First-principles data

Within r2SCAN+rVV10, the (310) surface plane of tetragonal ordered MgSn0.6Si0.4P2 (I-4) (remark: may be polar) is found to have an E_surf of 1.05 J/m².
Within r2SCAN, the (101) surface plane of tetragonal Cs2Ba4CuZn4Ge4Si25 (I-4) is found to have an E_surf of 0.84 J/m².
Within r2SCAN+rVV10, the (211) surface plane of tetragonal La32NTe23 (I-4) is found to have an E_surf of 0.89 J/m².
The (011) surface of B19 WIr (Pmma) was studied in r2SCAN, where its E_surf equals 3.08 J/m².
Within r2SCAN, the (010) surface plane of orthorhombic TiNiCu2 (Pmmn) (no spin) is found to have an E_surf of 1.99 J/m².
Within r2SCAN, the (001) surface plane of triclinic AgInZrF8 (P-1) is found to have an E_surf of 0.35 J/m².
The (10-10) surface plane of hexagonal ScZr2SnN2 (P6_3/mmc) was studied in r2SCAN, where its E_surf equals 1.40 J/m².
The (210) surface of MnFeSi2 (P21) was studied in r2SCAN, where its E_surf equals 1.91 J/m².
Within r2SCAN, the (321) surface plane of cubic Lu4Cu3Ag (Im-3m) is found to have an E_surf of 1.36 J/m².
Within r2SCAN, the (211) surface plane of inverse spinel magnesium indate (P4_122) (remark: may be polar) is found to have an E_surf of 1.54 J/m².
Within r2SCAN+rVV10, the (210) surface plane of monoclinic ZnGa2Cl4 (P2_1/c) is found to have an E_surf of 0.16 J/m².
Within r2SCAN, the (201) surface plane of tetragonal ZnAs2O4 (zinc metaarsenite) (P4_2/mbc) is found to have an E_surf of 0.37 J/m².
The (001) surface plane of tetragonal MgPd5Te (P4/mmm) was studied in PBEsol, where its E_surf equals 1.17 J/m².
Within PBEsol, the (001) surface plane of orthorhombic ScTi5N4 (Fddd) is found to have an E_surf of 1.93 J/m².
The (110) surface plane of monoclinic TlSr2Cl5 (P2_1/c) was studied in r2SCAN+rVV10, where its E_surf equals 0.37 J/m².
Within r2SCAN, the (001) surface plane of orthorhombic Y6Mg5Si4 (Immm) is found to have an E_surf of 0.87 J/m².
Within r2SCAN, the (010) surface plane of monoclinic Hg8Cd7PdO16 (P2_1/c) is found to have an E_surf of 0.55 J/m².
Within r2SCAN+rVV10, the (310) surface of PtSn (Pm-3m) (remark: perhaps lowered by a distortion) is found to have an E_surf of 0.22 J/m².
The (10-12) surface plane of hexagonal CaHf2ZrN4 (P6_3/mmc) was studied in r2SCAN, where its E_surf equals 2.07 J/m².
The (210) surface plane of orthorhombic LuNiSn (Pnma) (no spin) was studied in r2SCAN, where its E_surf equals 1.35 J/m².
Within r2SCAN, the (100) surface plane of orthorhombic TiO2 (titanium(IV) oxide) (Pbca) is found to have an E_surf of 1.20 J/m². In experiments on TiO2 (rutile, P42/mnm), the mean surface energy is 2.2 J/m² (surface enthalpy).
The (100) surface plane of cubic ScMo3 (Fm-3m) was studied in r2SCAN, where its E_surf equals 2.30 J/m².
Within r2SCAN, the (10-1) surface plane of monoclinic Co2PtGe4As2 (P2_1/c) is found to have an E_surf of 1.26 J/m².
Within r2SCAN+rVV10, the (0001) surface plane of rhombohedral NaLiTlMgSbSe4 (R3m) (remark: may be polar) is found to have an E_surf of 0.66 J/m².